{"compound": "BiNa2Rb", "space_group": "Fm-3m", "method": "r2SCAN+rVV10, Reuss's bound at 300 K", "bulk modulus in the Reuss approximation at 300 K using r²SCAN with van der Waals corrections [GPa]": 16.5}
{"compound": "VMn5Al2Si10", "space_group": "P2", "system": "double counting: fixed, bands: r2scan, kelvin: 600", "method": "r2SCAN+DMFT at 600 K with a fixed double counting, paramagnetic, with an assumed rate for phonons", "remark": "with mostly assumed scattering", "dc resistivity ρ at T = 600 K (DMFT) [μΩ cm]": 370}
{"compound": "As4Th3(112) surface", "space_group": "P4/nmm", "method": "DFT (r2SCAN)", "surface energy [J/m^2]": 0.98}
{"compound": "Gd2O9W2", "space_group": "P21/c", "method": "hybrid DFT (HSE06)", "calculated direct band gap [eV]": 4.74}
{"compound": "Ir8Lu3MgSc4", "space_group": "P4/mmm", "method": "DFT (r2SCAN)", "ρ_calc [g/cm3]": 13.80, "formation energy ΔE_cp relative to the most competing phases [meV per atom]": 12, "E_coh per atom [eV atom⁻¹]": 6.48, "DOS at E_F [per eV per atom]": 0.18}
{"compound": "Ca4CrO12V3", "space_group": "P-1", "method": "r2SCAN+U", "formation energy from the elements [eV atom⁻¹]": -2.90}
{"compound": "C", "space_group": "Fd-3m", "method": "BSE on r2SCAN", "linear dichroism in C K-edge XAS [Mb]": 0.00, "Bethe-Salpeter exciton binding energy E_b of the first C 1s absorption peak [eV]": -0.3}
{"compound": "Na2S3Sn(11-1) surface", "space_group": "C2/m", "method": "r2SCAN+rVV10", "surface energy [J/m^2]": 0.58}
{"compound": "Cu2Ga4Te7", "space_group": "C2", "method": "r2SCAN+rVV10", "net magnetization [μ_B/atom]": 0.00}
{"compound": "BaHf6N9Sr2", "space_group": "P-31m", "method": "DFT (r2SCAN)", "formation energy from the elements [eV atom⁻¹]": -1.70}
{"compound": "CuFSe", "space_group": "P-1", "method": "DFT (r2SCAN)", "largest local moment [μB]": 0.40, "net magnetization [T]": 0.00, "absolute value of the spin polarization at E_F [%]": 0.00, "energetic preference for ferromagnetism over the lowest-lying alternative ordering [meV per magnetic atom]": -30}
{"compound": "Al2BeP4Si", "space_group": "I-4", "system": "temperature: 300", "method": "Boltzmann equation in r2SCAN", "orientationally averaged κ_lat at 300 K from r2SCAN [W/m-K]": 83.3, "minimum principal component of κ_ph(300 K) from the BTE at the r²SCAN level [W/m-K]": 76.53, "max-to-min anisotropy ratio of the phonon thermal conductivity at 300 K from r²SCAN BTE calculations": 1.13, "mean relative phonon linewidth at 300 K (BTE, r2SCAN) [%]": 0.27, "off-diagonal share of the lattice thermal conductivity at 300 K from r2SCAN Boltzmann transport [%]": 0.09}